With r²SCAN, we obtain for CuSiSb<sub>2</sub> (P4/mmm) (remark: doubtful: it includes the strain energy of another functional's geometry) a formation enthalpy of 0.58 eV atom⁻¹. With PET-OMat-S (machine-learned potential), we obtain for MoCrB<sub>8</sub> (C2/m) a bulk modulus B of 256 GPa. With PBE, we obtain for TlAlH4 (C2/c) a wavenumber of the lowest-lying optical phonon at the Brillouin zone centre (negative if imaginary) of 13.25 cm^-1. With PET-OMat-S (machine-learned potential), we obtain for In<sub>6</sub>P<sub>5</sub>As (Pmm2) a bulk modulus B of 56 GPa.